DFT results

Task: estimate the r²SCAN result for InIr₇ in Fm3̄m.
Answer: volume 14.8 Å³/atom

Task: estimate the r²SCAN result for In₇PAs₄Sb₂ in R3m (+1.5% biaxial strain in the (10-10) plane).
Answer: volume 30.5 Å³/atom

Q: What does GGA-PBEsol give for GaAl2Sb3 in P3m1?
A: The volume is 29.1 Å³/atom.

Q: What does MS0 give for Al₅Ru in P3̄m1?
A: The volume is 15.6 Å³/atom.